Computed values

low-density amorphous InGaZnO4 (4.75 g/cm³), O atom (neighbours Ga at 1.91 Å (which has 4 O), Zn at 2.04 Å (4 O), In at 2.19 Å (5 O), In at 2.40 Å (4 O); 2.81 Å from the defect) at interstitial H (charge -1; as H on metal; nearest metals In at 1.8 Å, Ga at 2.7 Å, Zn at 2.8 Å, Ga at 3.1 Å and In at 3.3 Å) by HSE06 on r2SCAN geometries (remark: such values missed their lab check; a learned potential made the glass; usually not the lowest form at this charge) → nuclear quadrupole coupling constant C_Q of ¹⁷O -2.95 MHz, EFG tensor asymmetry 0.70
2×1 (001) face of Si with hydrogen on the spectator sites and one dimer made up of the first atom and one Ga atom, reaction Cl* + H* → HCl(g) (recombinative desorption) at neighbouring atoms of two dimers in one row (Si-Cl and Si-H), no H on Ga, 2.36 nm² cell by r2SCAN+rVV10 → ZPE correction to the barrier -0.09 eV, zero-point correction to ΔE_rxn, to the separated products -0.08 eV
reaction Co(Me-amd)2(g) + SiH3CH3(g) → CoSi(s) + HMe-amd(g) + CH3NCNCH3(g) + C2H4(g) + 2 H2(g), HMe-amd: N,N'-dimethylacetamidine, Me-amd: N,N'-dimethylacetamidinate by ωB97M-V with measured sublimation enthalpies and rev-vdW-DF2's formation energy of the solid (remark: this method missed its lab check) → reaction enthalpy at 298 K 0.06 eV
zb-ZnO:Li,B with Li on 16.7% and B on 16.7% of cation sites, stress-free, one quasi-random Zn32Li8B8O48 cell by r2SCAN+rVV10 → mean Bader net atomic charge on zinc 1.29 e, mean Bader net atomic charge on boron 2.42 e, mean Bader net atomic charge on lithium 0.89 e, mean Bader net atomic charge on oxygen -1.41 e
low-density amorphous SiO2, one NH3 molecule, at one cell's bottleneck, in a ring of 9 Si and 9 O atoms, centred 2.8 Å from the nearest atom of the undisturbed glass, closest contact H to O 2.33 Å, at the transition state by r2SCAN+rVV10 (remark: the glass is a bond-switching model; one of the path's saddles is unconfirmed, so the barrier may be too low; a lower path may be missing; the top is approximate, as no saddle converged) → molecular Bader charge 0.00 e, longest intramolecular bond length 1.019 Å, Δr_max of the host atoms 0.14 Å, glass-network distortion energy ΔE_dist 0.04 eV
bare Cu(111), reaction BuNH2 → C4H10N* + H* (by C-H scission; BuNH2 = butylamine), 0.88 nm² cell by rev-vdW-DF2//r2SCAN+rVV10 (remark: not checked against measurements; the product is barely a minimum) → E(adsorbed products) − E(separated reactants) 0.23 eV
diamond cubic Si, tin-sulfur pair (SnSi–SSi), net spin 1 μB at charge +1 and 0 μB at charge 0 by HSE (remark: such values missed their lab check) → Franck–Condon energy EFC in final charge state +1, from the ground-state geometry of initial charge state 0 0.02 eV, Huang–Rhys factor on the q = +1 potential energy surface, starting from the q = 0 structure 0.57, accepting-mode phonon energy ħΩ for charge state +1, along the +1/0 configuration coordinate 31 meV, Franck–Condon energy EFC in final charge state 0, from the ground-state geometry of initial charge state +1 0.02 eV, Huang–Rhys factor on the q = 0 potential energy surface, starting from the q = +1 structure 0.56, accepting-mode phonon energy ħΩ for charge state 0, along the +1/0 configuration coordinate 30 meV
bare TiN(100), tricarbonyl(2,3-dimethylbutadiene)ruthenium adsorbed on a full inhibitor layer of 3-hexyne (bound by hexyne → C6H9* + ½ H2; 2.8 per nm²), less one molecule per cell,, 1.78 nm² cell, gas at 10 Pa by transition-state theory on optB88-vdW//r2SCAN+rVV10 (remark: not checked against measurements; its electronic state is in doubt; the adsorbed precursor has a lower state, perhaps behind a barrier; with estimated vibrations) → log10 θ_mol,eq (fractional, non-reactive) at 250 °C -5.9